Q: What does r2SCAN+rVV10 give for monoclinic Ca₂GaSbP (P2₁/m)?
A: The plasma frequency is 2.11 eV, the Fermi velocity vF (rms) is 3.37 ×10⁵ m/s, the ρλ is 40.3 ×10⁻¹⁶ Ω m², the lowest free-carrier plasma energy is 1.49 eV, the Drude plasma energy (maximum over directions) is 2.67 eV and the resistivity scaling figure of merit ρλ for the best axis is 28.5 ×10⁻¹⁶ Ω m².

Task: estimate the r2SCAN meta-GGA result for orthorhombic V₂Pd₂Pt (Cmmm) (remark: With all its spins parallel, the crystal lies 65 meV per spin above this order in r2SCAN, which is far less than in the model. So its spins don't follow the model, and none of these values can be relied on).
Answer: mean V spin moment together with the spin it induces in its surroundings 1.3 Bohr magnetons

Task: estimate the r2SCAN meta-GGA result for yavapaiite-type BaGe(PO4)2 (C2/m).
Answer: number of 3p electrons per phosphorus atom in filled states 1.1, occupied P 3p band center relative to the valence band maximum -5.11 eV, number of 2p electrons per oxygen atom in filled states 5.1 and occupied O 2p band center relative to the valence band maximum -2.77 eV

Q: What does r2SCAN meta-GGA give for monoclinic Li₃NpSe₄ (P2/c)?
A: The volume per atom is 21.8 Å^3/atom.

Q: What does HSE06 hybrid DFT give for Rb2Sm2PaTe6 (C2/m) (remark: 4f levels left out)?
A: The computed Eg is 1.98 eV.

Q: What does r2SCAN shifted to the HSE06 gap give for trigonal AgTaWO₆ (P3̄1c)?
A: The n⊥c (λ = 589 nm) is 2.41 and the refractive index along the c axis at 589 nm is 2.33.

Q: What does r2SCAN+rVV10 give for triclinic C₆H₈N₁₀S₂Zn (P1̄)?
A: The compression modulus is 15 GPa.

Task: estimate the r2SCAN meta-GGA result for orthorhombic FeRh₂B (Pnma).
Answer: nearest-neighbour bond length d(Rh–B) 2.16 angstrom and nearest-neighbour bond length d(Fe–B) 2.36 angstrom

Q: What does r2SCAN meta-GGA give for hexagonal YMgPt₂P₂ (P6₃/mmc)?
A: The computed SOC-corrected band gap is 0.00 eV.

Q: What does r2SCAN meta-GGA give for orthorhombic ScFeRu (Imma)?
A: The mean atoms-in-molecules (AIM) charge on Sc is 1.52 e, the mean atoms-in-molecules (AIM) charge on Fe is -0.25 e and the mean atoms-in-molecules (AIM) charge on Ru is -1.27 e.

Task: estimate the r2SCAN meta-GGA result for monoclinic La₃Pd₃Ga (C2/m).
Answer: number of 5d electrons per lanthanum atom in filled states 2.1, La 5d-band center vs. EF (occupied states) -2.12 eV, number of 4f electrons per lanthanum atom in filled states 0.2, La 4f-band center vs. EF (occupied states) -2.04 eV, number of 4d electrons per palladium atom in filled states 9.2 and Pd 4d-band center vs. EF (occupied states) -3.41 eV

Task: estimate the r2SCAN meta-GGA result for SrBiCuS3 (Cmcm).
Answer: me* 0.43 m0